Crystal	Space group	Case	Theory	Remark	Calculated Eg [eV]	lab value
Pd₄Te₃S₅	R3, No. 146	-	HSEsol	-	0.00	-
IGZO (InGaZnO₄)	R3m, No. 160	-	PBE0@PBE	-	3.67	InGaZnO4 (R-3m): band gap = 3.5 eV (single crystal)
CdHgZn3S5	R3m	(11-20) surface, 7.8 Å film	DFT-PBE	-	2.13	-
MnAu₂	I4/mmm, No. 139	-	DFT-r2SCAN	-	0.00	-
wurtzite aluminum antimonide(112̄0) surface	P6₃mc, No. 186	13.0 Å film	rSCAN	-	1.32	bulk AlSb (phase not stated): band gap = 1.6 eV (indirect, conduction minimum near X)
CdI2	R3m	sheet, 2 layers	HSE06+D3(BJ)	-	3.30	bulk CdI2 (phase not stated): band gap = 3.48 eV
HfSi4C5	Imm2	-	PBEsol0	-	2.26	-
MoGeO4	Cmmm	(010) surface, 13.4 Å film	AM05	not the ground state	0.00	-
CoPt	-	(001) film, about 9 Å thick ({311} on the underlying cubic axes), with Ni for the outermost Pt	DFT-PBEsol	-	0.00	-
WMoTe₄	Pmma, No. 51	2D form, 2 layers	HSE06@PBE	-	1.38	-
PtPdSe₄	P2₁/c, No. 14	-	DFT-PBEsol	doubtful: the gap is so narrow that the bands may be crossed or inverted	0.12	-
SnSiC₂	P3m1, No. 156	-	HSE06@PBE	-	2.09	-
MgZnSe₂(101̄0) surface	P6₃mc, No. 186	3.6 Å film	DFT-HSE06	-	3.53	-
HfZrCu₂Si₄	P4mm, No. 99	-	DFT-PBEsol	-	0.00	-
In₂Al₂BAs₅	Cm, No. 8	-	HSE06@PBE	-	1.05	-
In₆Se₅S	Cm, No. 8	2D form, 2 layers	r²SCAN+rVV10	-	1.53	-